[r2SCAN] IrNi₃Y₂ (space group #166), Au at the Ir position, on 1 of 4 sublattice sites: ΔE_sub = 0.4 eV
[r2SCAN+SOC] AlAs₃In₄N₂ (space group #8), Sn at the In position (next to 4 As), on 1 of 12 sublattice sites (remark: doubtful: it includes the strain energy of another functional's geometry): ΔE_sub = 0.4 eV
[PBEsol] ScSe₇Y₄ (space group #8), P at the Se position (site 5 of 7), on 1 of 21 sublattice sites: ΔE_sub = 1.0 eV
[AM05] Nb3Cu2 (space group I4/mmm), Hf substituting for Nb (next to 2 Cu and 12 Nb), 1 in 15 (remark: doubtful: it includes the strain energy of another functional's geometry): ΔE_sub = 0.5 eV
[rVV10] SrRh2SiGe (space group Cmme), Sb substituting for Si, 1 in 6 (remark: doubtful: it includes the strain energy of another functional's geometry): ΔE_sub = 0.7 eV
[PET-OMat-S (machine-learned potential)] Y3NiAl3Ge2 (space group P31m), Si substituting for Ge, 1 in 6: ΔE_sub = 0.1 eV
[r2SCAN+rVV10] Co₂Fe₄SiSn (space group #115), Ru at the Fe position (13-fold site), on 1 of 16 sublattice sites: ΔE_sub = -0.4 eV
[r2SCAN] Ba3W2O9 (space group R-3c), Na substituting for Ba, 1 in 6: ΔE_sub = 5.4 eV